Calculations on the aqueous cleavage of the Si-O bond of Si(OH)3-OSn(OH)3 (a cluster model of a silicate of Sn) by OH⁻ (3 further explicit waters, etchant at 1 mol/L, associative path) with B3LYP-D4/C-PCM (remark: this method missed its lab check; the metal has fewer neighbors than in many solids, so may react far more easily than its film; the metal may hold too few waters; forms with a further bridge, which can be much lower, were left out) yield a free energy rise between the two structures that determine the ωB97M-V barrier (25 °C) of 113.0 kJ mol⁻¹.
With HSE06 on r2SCAN geometries, we obtain for an O atom (bonded to 2 In and 1 Ga; 3.24 Å from the defect) at an O vacancy holding one H (charge -1; as H on metal; the missing O was bonded to 1 In and 2 Ga; nearest metals Ga at 1.5 Å, In at 1.6 Å, Ga at 2.3 Å, Ga at 3.3 Å and Zn at 3.6 Å) in amorphous In-Ga-Zn oxide (In:Ga:Zn = 1:4:1) (remark: such values missed their lab check; a learned potential made the glass; metals trap two of the electrons, and in HSE06 such forms are almost never as stable as charge +1) an electric quadrupole coupling constant C_Q of the O-17 nucleus of 5.81 MHz.
With rev-vdW-DF2, we obtain for the reaction Si2H6* → 2 SiH3* on Si-terminated C49-TiSi2(021) (axes a < c < b) (remark: not checked against measurements) a reaction energy with each species adsorbed separately of -1.65 eV.
Calculations on ZrO2 in the monoclinic P21/c phase, Ga substituting on 12.5% of cation sites and F on 6.25% of anion sites (stress-free, one quasi-random Zr28Ga4O60F4 cell) with r2SCAN meta-GGA (remark: not checked against measurements) yield an average high-frequency dielectric constant ε∞ of 4.63.
With r2SCAN meta-GGA, we obtain for CoSi2 (Fm-3m, no. 225) (fluorite-type structure, under a constant hydrostatic pressure of 4 GPa, in tension along [111], other stresses relaxed, stress and strain counted from the hydrostatic state) (remark: the structure may change to another form before the highest stress) a true tensile stress at 9.4% strain of 14.5 GPa, a true tensile stress at 10% strain of 14.4 GPa, a true tensile stress at 12.5% strain of 18.5 GPa, a true tensile stress at 15% strain of 23.5 GPa, a true tensile stress at 17.5% strain of 27.8 GPa and a true tensile stress at 20% strain of 31.6 GPa.
Calculations on the Si(GeH3)(OH)2-H + H2O2 reaction (aqueous Si-H oxidation, cluster model of SiGe) (3 further explicit waters, etchant at 1 mol/L, multistep oxidation) with PBE0-D3(BJ)/SMD//B3LYP-D4 (remark: this method missed its lab check) yield a Gibbs free energy of association of the separated reactants into the reactant complex at 25 °C of 15.3 kJ mol⁻¹, a Gibbs free energy of the intermediate (adduct) relative to the separated reactants at 25 °C of 74.9 kJ mol⁻¹, a relative Gibbs energy of TS2 at 25 °C (forming H-O, breaking Si-H and O-O, transferring H, separated reactants = 0) of 101.4 kJ mol⁻¹ and a ΔG of the product complex vs. separated reactants (25 °C) of -435.7 kJ mol⁻¹.
Calculations on the band of the rock of CH3 bonded to C (mixed with the N-C stretch of CH2 bonded to C and N; the 2nd highest in wavenumber of 3 such; 3 modes per cell) at the reacting site after the step O-H* + Hf(NEtMe)4 → O-Hf(NEtMe)3* + HNEtMe on Si(100)-(2×1) with coadsorbed OH and H (one pair per dimer, all OH along one edge of the dimer row) (1.2 nm² cell) with DFT (PBEsol) (remark: not checked against measurements; the product may have lower forms) yield an IR intensity per cell from the dynamic dipole normal to the surface of 30 km/mol.
Calculations on Ni2B (I4/mcm, no. 140) with r2SCAN meta-GGA (remark: not checked against measurements) yield a square of the intraband plasma energy along the a axis of 22.1 eV² and a squared Drude plasma frequency (ħω_p)² along c of 33.2 eV².